Simulation summary

Task: estimate the HSE06 + transition-state theory with r2SCAN prefactors result for H interstitial in amorphous In-Ga-Zn-O (In:Ga:Zn = 4:1:1) (realization no. 6 of the 174-atom cell) (remark: a learned potential made the glass; the activation energy is too high, to judge by measurements).
Answer: log10 of the defect diffusion coefficient in cm²/s for charge state +1 at 100 °C -22.2, log10 of the defect diffusion coefficient in cm²/s for charge state +1 at 200 °C -17.5, log10 of the defect diffusion coefficient in cm²/s for charge state +1 at 300 °C -14.4 and log10 of the defect diffusion coefficient in cm²/s for charge state +1 at 400 °C -12.3